Calculated properties

## ferroelectric orthorhombic HfO₂, V(Hf)-Hᵢ complex, charge -1, C1 symmetry, local vibrational mode: the 3rd highest of 3, mainly a stretch of O-O
r2SCAN results
KE(defect O)/KE(mode): 0.53
fraction of the mode's kinetic energy on one O atom 1.49 Å from the defect O atom: 0.46

## gas-phase silylation W((CH3)3CN)2(N(CH3)2)2 + SiH4 → W((CH3)3CN)2(N(CH3)2)(SiH3) + HN(CH3)2
ωB97X-D3(BJ) results
entropy of activation at 298 K and 1 bar (singlet pathway, from separated reactants): -149.9 J/(mol K)
ZPE(TS) − ΣZPE(isolated reactants) for the singlet path: 1.3 kJ/mol